DFT results

WMo2C3 [P-6m2], neutral W vacancy, 24-atom cell, from the pure elements / optB88-vdW (remark: doubtful: it includes the strain energy of another functional's geometry) / formation enthalpy 5.77 eV
(11-20)-oriented α-GaLiO2 surface, 7.2 Å film / HSE06@PBE / calculated direct band gap 4.256 eV; vs experiment: bulk GaLiO2 (Pna21): band gap = 5.2 eV
Ta3WMo2 [Amm2], Ag substituting for Mo (14-fold site), 25% Ag / rSCAN / electronic DOS in a window of about ±0.4 eV centered on the Fermi energy 0.769 states/eV per atom
trigonal ordered WS1.5Te0.5 [P3m1], neutral Te_i, 24-atom cell, from the pure elements / PBE (remark: doubtful: it includes the strain energy of another functional's geometry) / formation enthalpy 6.22 eV
1T-Se2Ti, neutral Cu_i, 27-atom cell / LDA (remark: doubtful) / electronic DOS in a window of about ±0.4 eV centered on the Fermi energy 0.375 states/eV per atom
(100)-oriented orthorhombic GeSi5 surface [Imm2], 7.8 Å film, hydrogen-capped / PBE / EA 3.52 eV
WMoTe4 [Pmmn], sheet, 1 layer / HSE06 / calculated direct band gap 1.580 eV
rhombohedral As2CdSi [R3m] / PBE+D3 / electronic DOS in a window of about ±0.4 eV centered on the Fermi energy 0.296 states/eV per atom
CaIn2Si2 [P2], As substituting for Si (5-fold site), 1 in 12 / PBEsol / substitution energy -0.78 eV
(110)-oriented cubic BP surface, 9.6 Å film / HSE06@PBE / calculated band gap 1.21 eV; vs experiment: bulk BP (F-43m): band gap = 2.0 eV (298 K)
monoclinic Ge2MoNbSi6W2 [Pm] / PBEsol / volume 14.0 Å^3/atom
Co2FeSi [Fm-3m], Al substituting for Si, 1 in 8 / LDA (remark: doubtful) / electronic DOS in a window of about ±0.4 eV centered on the Fermi energy 0.860 states/eV per atom / spin polarisation near the Fermi level -47.36 %